With HSEsol, we obtain for Bi2BrI5 in Cm a calculated band-gap energy of 2.81 eV.